Computed values

* capacitor at V = 0 (film: wurtzite Ga0.67Sc0.33N (0001), both electrodes: VN (111) with V termination), N = 8 cation planes, ordered alloy, minority cation in zigzag chains, rock-salt VN strained to the film, single domain, planes counted from the interface the polarization is directed away from: r2SCAN+rVV10 (remark: not checked against measurements; an interface reacted) average cation Bader charge in cation layer 7 1.25 e, average cation Bader charge in cation layer 8 0.65 e
* a shorted capacitor of wurtzite AlN (0001) between Pt(111) electrodes, 8 cation planes thick, fcc Pt strained to fit the film, abrupt single-domain model, with 1/3 N removed and 1/3 O added for each outermost cation at its top interface, polarized toward the top interface, planes counted from the interface that the polarization points away from: r2SCAN+rVV10 (remark: not checked against measurements; an electrode reconstructed) average cation Bader charge in cation layer 7 2.40 e, average cation Bader charge in cation layer 8 2.35 e
* short-circuited Ru(0001)/wurtzite Al0.67Sc0.33N(0001)/Ru(0001) capacitor, 8 cation planes thick, ordered alloy with zigzag chains of the rarer cation, hcp Ru strained to fit the film, abrupt single-domain model, with 1/3 N added for each outermost cation at its top interface, polarized away from the top interface, planes counted from the interface that the polarization points away from: r2SCAN+rVV10 (remark: not checked against measurements) average cation Bader charge in cation layer 7 2.23 e, average cation Bader charge in cation layer 8 2.13 e
* a shorted capacitor of polar (Pca21) Hf0.5Zr0.5O2 (001) between Mo(110) electrodes, 8 cation planes thick, ordered alloy, bcc Mo strained to fit the film, abrupt single-domain model, polarization counted from cubic fluorite, polarized from bottom to top, with one added O atom in the top electrode, one per 79 Å², neutral cell, planes counted from the interface that the polarization points away from: r2SCAN+rVV10 (remark: not checked against measurements) average cation Bader charge in cation layer 7 2.66 e, average cation Bader charge in cation layer 8 2.25 e
* shorted metal-ferroelectric-metal structure of Pca2_1 Hf0.5Zr0.5O2(001) with W(110) as top and bottom electrodes, 8 cation planes thick, ordered alloy, bcc W strained to fit the film, abrupt single-domain model, polarization counted from cubic fluorite, with Ti in place of the metal of the electrode's first plane at its top interface, polarized toward the top interface, planes counted from the interface that the polarization points away from: r2SCAN+rVV10 (remark: not checked against measurements) average cation Bader charge in cation layer 7 2.63 e, average cation Bader charge in cation layer 8 1.89 e
* Ir(111)/wz-Al0.86B0.14N(0001)/Ir(111) heterostructure under short-circuit conditions, thickness 8 cation layers, zigzag-chain ordering of the minority cation, fcc-Ir strained to the film's in-plane lattice, single domain, abrupt interfaces, P pointing from the first layer to the last: r2SCAN+rVV10 (remark: not checked against measurements) average cation Bader charge in cation layer 7 2.36 e, average cation Bader charge in cation layer 8 2.31 e
* short-circuited ZrB2(0001)/Pca2_1-ZrO2(001)/ZrB2(0001) heterostructure with each electrode terminated by its Zr plane, 8-cation-plane slab, ZrB2 of AlB2 type strained in plane to fit the ferroelectric, abrupt interfaces, no domain walls, P taken relative to the cubic CaF2-type phase, planes counted from the interface where P points into the film: r2SCAN+rVV10 (remark: not checked against measurements; the film became distorted at an interface) average cation Bader charge in cation layer 7 2.46 e, average cation Bader charge in cation layer 8 2.12 e
* shorted metal-ferroelectric-metal structure of Pca2_1 HfO2(001) with Mo(110) as top and bottom electrodes, 8 cation planes thick, bcc Mo strained to fit the film, abrupt single-domain model, polarization counted from cubic fluorite, with 1 O added for each outermost cation at its top interface, polarized toward the top interface, planes counted from the interface that the polarization points away from: r2SCAN+rVV10 (remark: not checked against measurements) average cation Bader charge in cation layer 7 2.65 e, average cation Bader charge in cation layer 8 2.58 e
* short-circuited Rh(001)/PbZr0.5Ti0.5O3(001)/Rh(001) capacitor with a tetragonal P4mm film, 17 cation planes thick, ending in (Zr,Ti)O2, ordered alloy, fcc Rh strained to fit the film, abrupt single-domain model, planes counted from the interface that the polarization points away from: r2SCAN+rVV10 (remark: not checked against measurements; the electrode is strained by up to 6.0%) average cation Bader charge in cation layer 7 2.46 e, average cation Bader charge in cation layer 8 1.40 e, average cation Bader charge in cation layer 9 2.46 e, average cation Bader charge in cation layer 10 1.40 e, average cation Bader charge in cation layer 11 2.46 e, average cation Bader charge in cation layer 12 1.40 e
* capacitor at V = 0 (film: wurtzite Al0.67Sc0.33N (0001), both electrodes: TiN (111) with Ti termination), 8 cation planes thick, ordered alloy with zigzag chains of the rarer cation, rock-salt TiN strained to fit the film, single domain, with 1/3 O added for each outermost cation at its top interface, polarized away from the top interface, planes counted from the interface that the polarization points away from: r2SCAN+rVV10 (remark: not checked against measurements; the electrode is strained by up to 5.6%; an interface reacted) average cation Bader charge in cation layer 7 2.22 e, average cation Bader charge in cation layer 8 1.73 e